| Compound | System | Method | Remark | ¹⁷O quadrupole coupling constant (C_Q) [MHz] | EFG asymmetry parameter η |
|---|---|---|---|---|---|
| low-density amorphous InGaZnO$_{4}$ (5.24 g/cm³) | O atom (bonded to 1 In and 3 Zn; to 2 In and 2 Zn without the defect; 3.96 Å from the defect) at an O vacancy holding one H (charge +1; as H on metal; the missing O was bonded to 1 In, 1 Ga and 1 Zn; nearest metals Ga at 1.6 Å, Zn at 2.1 Å, In at 2.5 Å, Zn at 3.0 Å and In at 3.6 Å) | r²SCAN | such values missed their lab check; a learned potential made the glass | -3.14 | 0.54 |